Computed values

ThScAu2InSn (I-4) by r2SCAN => shear modulus 41 GPa, Young's modulus E 108 GPa
VSi<sub>2</sub>N<sub>4</sub> (#194) by r2SCAN => bulk modulus B<sub>0</sub> 103 GPa
Be2Co(BO3)2 (R-3) by r2SCAN+U+rVV10 (remark: the magnetic order is undecided) => net magnetization 0.27 Bohr magnetons per atom
Sc<sub>2</sub>MgS<sub>4</sub> (#8) by r2SCAN => E<sub>form</sub> -2.00 eV atom⁻¹
Cu<sub>2</sub>RuCa<sub>3</sub> (#62) by r2SCAN => atomic volume 23.8 A^3/atom
CrMn<sub>2</sub>SbS<sub>6</sub> (#12) by r2SCAN+rVV10 (remark: the magnetic order is undecided) => net magnetization 0.50 Bohr magnetons per atom
LiFeAsO4 (Fdd2) by r2SCAN+U (remark: the magnetic order is undecided) => largest local moment 3.36 Bohr magnetons, saturation magnetization 0.00 T, energetic preference for ferromagnetism over the lowest-lying alternative ordering -0.2 meV per magnetic atom
Ti<sub>2</sub>BiO<sub>6</sub> (#2) by r2SCAN+rVV10 => E<sub>form</sub> -2.64 eV atom⁻¹
V<sub>10</sub>BaO<sub>17</sub> (#15) by r2SCAN+U => theoretical density 5.03 g/cc, E<sub>hull</sub> (compound itself excluded from the hull) -3 meV/atom
AlPO2S2 (P42/m) by HSE06 => theoretical band gap E<sub>g</sub> 4.34 eV
Th<sub>2</sub>SrH<sub>6</sub> (#71) by r2SCAN => bulk modulus B<sub>0</sub> 74 GPa
SnNiSb<sub>2</sub> (#71) by r2SCAN => E<sub>form</sub> -0.11 eV atom⁻¹
CrSeI (#156) by r2SCAN+rVV10 fit to orders => spin-wave bandwidth from exchange constants fitted to magnetic orderings 116 meV, Weiss constant from a fit to ordered spin states 462 K, mean-field magnetic ordering temperature from energy mapping 462 K
CuNaO<sub>2</sub> (#12) by r2SCAN+U => E<sub>form</sub> -1.14 eV atom⁻¹
Mn22PdB6 (Fm-3m) by r2SCAN => net magnetization 0.00 Bohr magnetons per atom
B1 Ba1 O4 Y1 (P-62m, #189) by r2SCAN => theoretical density 4.85 g/cc, E<sub>hull</sub> (compound itself excluded from the hull) 33 meV/atom, cohesive energy per atom 6.69 eV atom⁻¹
KBa2SrCrTiRu2O12 (R3m) by r2SCAN, by a search for non-collinear orders => total magnetization from a noncollinear calculation 0.00 μB per formula unit
SnGa<sub>4</sub>NaSb<sub>3</sub> (#215) by HSE06 with spin-orbit coupling => energy gap E<sub>g</sub> from HSE06 with spin-orbit interaction 0.08 eV, signed inversion gap at the HSE06 level (positive if normal, negative if inverted) 0.08 eV
Pd<sub>5</sub>CoGe<sub>3</sub> (#38), double counting: fixed, bands: pbesol, kelvin: 600 by PBEsol+DMFT at 600 K with a fixed double counting, paramagnetic => DMFT gap in the paramagnetic phase 0.0 eV, DMFT quasiparticle mass enhancement m*/m<sub>b</sub> 1.55, DMFT electronic specific heat coefficient per formula unit 18.2 mJ/(mol K²), largest persistent on-site moment along one axis in the paramagnetic DMFT solution 0.57 Bohr magnetons, highest DMFT-calculated instantaneous local moment along the quantization axis 1.48 Bohr magnetons
AlGe<sub>3</sub>MoN<sub>5</sub> (#164) by r2SCAN => net magnetization 0.00 Bohr magnetons per atom
PrCs<sub>3</sub>N<sub>2</sub> (#12) by r2SCAN (remark: 4f moments left out) => largest local moment 0.15 Bohr magnetons, saturation magnetization 0.00 T, absolute spin polarisation at the Fermi level 0.00 %
ThGeO4 (I41/a) by r2SCAN => shear modulus 71 GPa, Young's modulus E 189 GPa
BiMgSrNaTe (#129), (001) facet by r2SCAN+rVV10 => specific surface energy 0.33 J/m²
AlMgSr<sub>2</sub>N<sub>3</sub> (#14) by r2SCAN => atomic volume 14.8 A^3/atom
WRh (Pmma), (011) surface by r2SCAN => workfunction 4.60 eV
OsTh<sub>2</sub>H<sub>3</sub>O<sub>2</sub> (#71) by r2SCAN+rVV10 => E<sub>form</sub> -1.80 eV atom⁻¹
Si<sub>6</sub>B<sub>7</sub>P<sub>7</sub>H<sub>36</sub> (#3) by r2SCAN => net magnetization 0.00 Bohr magnetons per atom
Mn<sub>6</sub>TaTi (#25) by r2SCAN => E<sub>form</sub> -0.01 eV atom⁻¹
Al<sub>2</sub>Ni<sub>2</sub>O<sub>5</sub> (#2) by r2SCAN+U => net magnetization 0.00 Bohr magnetons per atom
CoVB<sub>8</sub> (#18) by r2SCAN => theoretical band gap E<sub>g</sub> 0.00 eV
Ag2BeSiO4 (I-4), (112) surface by r2SCAN => specific surface energy 0.89 J/m²
Ni<sub>4</sub>Si<sub>3</sub> (#62) by r2SCAN => atomic volume 11.7 A^3/atom